calcium scandium hafnium sulfide (CaSc₂HfS₆) in R3, rhombohedral; r2SCAN; elastic tensor component C11: 124 GPa; elastic tensor component C12: 64.1 GPa; elastic tensor component C13: 55.0 GPa; elastic tensor component C33: 118 GPa; elastic tensor component C44: 38.7 GPa; elastic tensor component C14: -3.5 GPa